At the DFT (LDA) level, the Co3Ni2Si5(1 1 0) surface (P4/mmm, tetragonal) (film 7.9 angstroms in thickness) shows a work function of 4.97 eV. At the DFT-PBEsol level, the InSn3(0001) surface (P63/mmc, hexagonal) (film 8.2 angstroms in thickness) shows a work function of 3.80 eV. According to DFT-PBEsol, a (10-10)-oriented film of Sc3RhAl3Sn2 (about 12 Å thick, orientation given in the ordered crystal's axes, with erbium in place of the outermost scandium) has a work function of 3.20 eV. At the SOGGA level, the HfZr4Zn5(1 1 0) surface (P4/mmm, tetragonal) (film 4.6 angstroms in thickness) shows a work function of 3.93 eV. According to DFT-r2SCAN, the Sr3RuC4(0 1 0) surface (C2/m, monoclinic) (film 5.6 angstroms in thickness) has a work function of 3.37 eV. At the optPBE-vdW level, the AgCuAl(0 1 0) surface (P21/m, monoclinic) (film 8.8 angstroms in thickness) shows a work function of 4.71 eV. At the DFT-PBEsol level, a (001) film of MoIr2 (about 11 Å thick ({0001} on the underlying hexagonal axes), with Ni for the outermost Ir) shows a work function of 4.71 eV. According to DFT-r2SCAN, a (110)-oriented film of CaLa4Au5 (≈10-Å-thick layer, film plane {110} in the underlying cubic frame, outermost Ca exchanged for Li) has a work function of 2.77 eV. At the DFT-PBEsol level, the ZnSnBi2(1 1 0) surface (I-42d, tetragonal) (film 9.1 angstroms in thickness) shows a work function of 4.27 eV. According to r2SCAN+rVV10, the Zr3Co2PdAl3(10-10) surface (P-62m, hexagonal) (film 6.0 angstroms in thickness) has a work function of 3.70 eV. At the vdW-DF2 level, the Cr3Pd7(1 1 0) surface (C2/m, monoclinic) (film 14.9 angstroms in thickness) (remark: not the ground state) shows a work function of 5.08 eV. At the DFT-r2SCAN level, the BaRhPt2Ga4(10-10) surface (R-3m, rhombohedral) (film 6.1 angstroms in thickness) shows a work function of 3.78 eV. At the EV93 level, the Nb5Sn(1 0 0) surface (Cmmm, orthorhombic) (film 9.2 angstroms in thickness) shows a work function of 4.06 eV. At the r2SCAN+D3(BJ) level, the neutral S vacancy (Vac(S)) (next to 1 Hf and 2 V) in a sheet of Hf2VS4Te2 (27 atoms per supercell) shows a work function of 5.34 eV. According to DFT-r2SCAN, the HfTiGe(10-10) surface (P-62m, hexagonal) (film 12.1 angstroms in thickness) has a work function of 3.85 eV. At the DFT-r2SCAN level, the V(1 1 1) surface (Fd-3m, cubic) (film 9.9 angstroms in thickness) shows a work function of 4.55 eV. In the lab, V (Im-3m) shows a work function of 4.11 eV (mean of literature values). At the optB88-vdW level, a 2D sheet of Sn2Se3Te (Pm, monoclinic) (2 monolayers) (remark: doubtful) shows a work function of 5.76 eV. According to rMS-RPBEl, a (001)-oriented film of Nb (about 14 Å thick, with molybdenum in place of the outermost niobium) has a work function of 4.21 eV. At the HISS level, the La3Ga2Ge4(0 0 1) surface (C2/m, monoclinic) (film 8.5 angstroms in thickness) shows a work function of 4.02 eV. At the r2SCAN+rVV10 level, the NiCu4(1 1 0) surface (I4/m, tetragonal) (film 11.9 angstroms in thickness) shows a work function of 4.48 eV. At the DFT-PBEsol level, a (110)-oriented film of Ti2WRh (about 9 Å thick, with zirconium in place of the outermost titanium) shows a work function of 4.19 eV. At the DFT (LDA) level, the TiAl2(0 0 1) surface (I41/amd, tetragonal) (film 6.0 angstroms in thickness) shows a work function of 4.38 eV. At the DFT-r2SCAN level, the (11-20) surface of Ru5RhPt2 (P3m1) (6.8 Å film) shows a work function of 4.64 eV. At the optPBE-vdW level, the Pt2NiCu3(0 0 1) surface (I41/amd, tetragonal) (film 5.5 angstroms in thickness) shows a work function of 5.43 eV. According to DFT-PBEsol, the Ba6NO3F2(0 1 0) surface (C2/m, monoclinic) (film 17.6 angstroms in thickness) has a work function of 2.07 eV. According to WC, the (10-10) surface of CaAg2In (P63/mmc) (8.2 Å film) has a work function of 3.03 eV. At the SOGGA level, the WPd5Cu4(1 1 0) surface (P4/mmm, tetragonal) (film 7.9 angstroms in thickness) shows a work function of 4.89 eV. According to r2SCAN+D3(BJ), a 2D sheet of PtTa2S2Se4 (C2/m, monoclinic) (number of layers: 1) (remark: doubtful) has a work function of 5.25 eV. At the DFT-HSE06 level, the Sc4RuPd3(1 1 0) surface (P4/mmm, tetragonal) (film 4.5 angstroms in thickness) shows a work function of 3.55 eV. According to DFT-HSE06, the Mo3GeSi5(0 1 0) surface (Imm2, orthorhombic) (film 19.3 angstroms in thickness) has a work function of 4.74 eV. According to DFT-r2SCAN, the PuSb2(1 1 0) surface (Cmce, orthorhombic) (film 8.6 angstroms in thickness) has a work function of 3.66 eV. According to DFT-PBEsol, the HfZr3S6(0 1 0) surface (C2/m, monoclinic) (film 5.3 angstroms in thickness) has a work function of 4.40 eV.